DFT results

Within PBEsol, PtPdAu2 (space group P2/m) is found to have a formation energy from the elements of 0.0 eV/atom.
tetragonal lead titanium oxide (space group #99) was studied in PBE (remark: doubtful: it relaxed to a cell whose proportions differ from the given one's by over 8%), where its formation energy from the elements equals -2.3 eV/atom. In the lab, it shows a formation enthalpy of -1145.2 kJ/mol (tetragonal, 298 K).
Within PBE, a two-dimensional crystal of ReMo₂NbS₈ (strained +2% along both in-plane axes) is found to have a direction-averaged hole mass mh (harmonic mean) of 3.367 m_e, a strain energy per atom of 11.55 meV atom⁻¹ and a mean in-plane stress (σxx + σyy)/2 (negative in compression) of 2.972 N/m.
Within MACE-MPA-0 (machine-learned potential), L12-ordered PtFe₃ is found to have a bulk modulus B of 168 GPa.
AlN (space group Fm-3m) was studied in PBEsol+SOC, where its computed bandgap equals 4.4 eV. Experimentally, AlN (P63mc) has a band gap of 6.28 eV.
Within PBEsol, ordered AlP₀.₅As₀.₅ (space group #156) ((0001)-plane biaxial strain: -0.75%) is found to have a strain energy per atom of 1.392 meV atom⁻¹ and an avg. in-plane stress (+ = tension) of -1.320 GPa.
FeCo₃ (space group #221) was studied in PBEsol, where its lowest zone-center optical phonon frequency (negative if imaginary) equals 202.2 cm-1.
Within MACE-MPA-0 (machine-learned potential), IrOTe (space group #156) (remark: without LO-TO splitting) is found to have an ω_max(Γ) of 273 cm-1.
Within PBE, Al₂Mo (space group #123) (under biaxial strain of +1.5% in the (001) plane, other dimensions fixed) is found to have an average nearest-neighbor distance of 2.696 Å, a shortest bond length from Mo to its first coordination sphere of 2.696 Å and a maximum first-shell Mo–neighbour separation r_max of 2.760 Å.
Within r2SCAN, ordered Sc₀.₆Al₀.₄N (space group #139) is found to have a cell volume per atom of 10 Å3/atom.
Within HSE06, FeKTe₂ (space group #15) (under biaxial strain of +3% in the (010) plane, other dimensions fixed) (remark: doubtful: it includes the strain energy of another functional's geometry) is found to have a strain energy per atom of -7.602 meV atom⁻¹.
Cd₂Ni₃Co₃N₂ (space group #99) was studied in BLYP (remark: doubtful: it includes the strain energy of another functional's geometry), where its formation energy from the elements equals 0.0 eV/atom.